Ta2O5 (Cm), S on O's site, site 2a at 0.59 0 0.37
functional: DD-RSH-CAM
remark: further charges may be stable
(4+/0) CTL above the VBM: 2.94 eV
(4+/0) CTL below the CBM: 2.83 eV

(101)-oriented ScHf2Fe3 surface (P4/mmm), HfFe termination above ScFe
functional: DFT (r2SCAN)
mean of the two principal surface stresses (tension positive): 1.6 N/m

(001)-oriented KBaAsO4 surface (Pnma), Ba termination above 2 O, from the bulk band edges
functional: DFT (r2SCAN)
conduction band minimum below the vacuum level: 0.09 eV

La4PtAu3 (Pmm2), (011) surface, ending in half a plane of Au over Au and La and, on the other side, ending in half a plane of Au over La
functional: DFT (r2SCAN)
surface energy γ̄ (mean of top and bottom surfaces): 1.11 J m⁻²
average isotropic surface stress (positive = tensile): 0.4 N/m

AgInTeSe (Cc), silver-on-indium antisite (Ag_In)
functional: r2SCAN+rVV10 with HSE06 band edges
remark: further charges may be stable
no. of unpaired electrons for defect charge 0: 2
no. of unpaired electrons for defect charge -1: 1
no. of unpaired electrons for defect charge -2: 0.00

(010)-oriented Cu3Nb(PO4)4 surface (Pm), 2 O termination above CuNbP2O4
functional: DFT (r2SCAN)
work function: 6.65 eV

double perovskite Ba2YSbO6, lanthanum dopant on a barium site (La_Ba)
functional: hybrid DFT (HSE06)
(+/-) CTL above the VBM: 4.42 eV
(+/-) CTL below the CBM: 1.30 eV

(010)-oriented B19′ ZrCu martensite surface, ZrCu termination above ZrCu
functional: DFT (r2SCAN)
E_surf: 1.87 J m⁻²

8H-SiC (P63mc), interstitial C
functional: hybrid DFT (HSE06)
zero-phonon line (ZPL) for electron capture at q = +2: 1.66 eV
reorganization energy for electron capture by the q = +2 defect: 0.64 eV
luminescence band maximum for radiative capture of an electron by the defect with charge +2: 1.02 eV
emission FWHM at room temperature for electron capture in charge state +2: 0.60 eV

YCuMnTe3 (Cmcm)
functional: r2SCAN+rVV10
computed energy band gap of an isolated layer: 0.41 eV
computed monolayer bandgap with SOC: 0.31 eV

(100)-oriented YNiGa4 surface (Cmcm), YNiGa4 termination above YNiGa4
functional: DFT (r2SCAN)
E_surf: 1.20 J m⁻²

Cs2MnBr4 (Pnma), (100) surface, ending in Cs over 2 Br, Br, Mn and Cs
functional: r2SCAN+U+rVV10
perpendicular relaxation of the outermost cesium atoms away from the slab's central plane: -0.03 Å

Ba4La3F17 (P1), Y on Ba's site, site 1a at 0.43 0.84 0.7
functional: r2SCAN with HSE06 band edges
0–0 transition energy for hole capture starting from charge state 0: 7.10 eV
structural relaxation energy after a defect of charge 0 captures a hole: 1.65 eV
average phonon energy ⟨ħω⟩ for hole trapping at a defect of charge 0: 30 meV
lower-bound estimate of the Huang–Rhys parameter S for hole trapping in charge state 0: 55.3
classical activation energy for non-radiative capture of a hole by the defect with charge 0: 4.51 eV
PL peak position for radiative hole capture by the 0 charge state: 5.45 eV

(01-12)-oriented rhombohedral boron carbide surface, B termination above 2 B
functional: DFT (r2SCAN)
perpendicular relaxation of the outermost boron atoms away from the slab's central plane: -0.11 Å

tellurium trioxide (R-3c), chlorine dopant on an oxygen site (Cl_O), in equilibrium with the host's decomposition products
functional: r2SCAN with HSE06 band edges
formation energy in the +1 charge state with the Fermi level at the valence band maximum: 1.06 eV
formation energy in the 0 charge state with the Fermi level at the valence band maximum: 3.95 eV

(010)-oriented Cd2ZnO3 surface (Imm2), Cd termination above O, from the bulk band edges
functional: DFT (r2SCAN)
ionization energy: 5.70 eV

(101)-oriented Cu2GaBS4 surface (I-4), S termination above B, S and Ga, from the bulk band edges
functional: DFT (r2SCAN)
conduction band minimum below the vacuum level: 3.46 eV

magnesium cyanamide (R-3m), hydrogen in an interstitial position (H_i), in the growth limit that most favours this defect
functional: r2SCAN with HSE06 band edges
formation energy (E_F = E_g/2): 2.61 eV

(-111)-oriented Bi4(P2Se6)3 surface (P-1), 6 Se termination above Se, from the bulk band edges
functional: r2SCAN+rVV10
conduction band minimum below the vacuum level: 4.28 eV

ZnSbO2Cl (P21/m)
functional: hybrid DFT (HSE06)
computed energy band gap of an isolated layer: 4.69 eV

Rb4ThMo4O16 (C2/c), hydrogen in an interstitial position (H_i)
functional: r2SCAN with HSE06 band edges
(+/0) CTL above the VBM: 3.33 eV
(+/0) CTL below the CBM: 1.81 eV

Sr2MgBiSb (Cmc21), carbon dopant on an antimony site (C_Sb)
functional: r2SCAN+rVV10 with HSE06 band edges
no. of unpaired electrons for defect charge 0: 1
no. of unpaired electrons for defect charge -1: 0.00

La3AgSiSe7 (P63), Ag on La's site
functional: hybrid DFT (HSE06)
(0/-) CTL above the VBM: 0.36 eV
(0/-) CTL below the CBM: 2.00 eV
(-/2-) CTL above the VBM: 0.78 eV
(-/2-) CTL below the CBM: 1.58 eV

Al4SiC4 (P63mc), C vacancy, site 2b at 1/3 2/3 0.98
functional: r2SCAN with HSE06 band edges
remark: further charges may be stable
(2+/+) CTL above the VBM: 1.50 eV
(2+/+) CTL below the CBM: 0.44 eV
(+/0) CTL above the VBM: 1.74 eV
(+/0) CTL below the CBM: 0.19 eV